Simulation summary

Calculations on CoPd3AgCd3 (P4mm, no. 99) with GGA-PBE yield a density of 9.977 g/cm^3, a mean NN distance of 2.780 angstrom, a unit cell dimension a of 4.185 angstrom, a c of 7.825 angstrom and an avg. 1NN shell distance (Pd site) of 2.841 angstrom. With GGA-PBE, we obtain for In4As3P (P-43m, no. 215) (+2.25% strain applied along the [001] axis) a density of 5.151 g/cm^3, a mean NN distance of 2.633 angstrom, a shortest center-to-vertex distance in the In coordination polyhedron of 2.610 angstrom, a maximum first-shell In–neighbour separation r_max of 2.672 angstrom and a mean transverse normal strain of -0.768 %.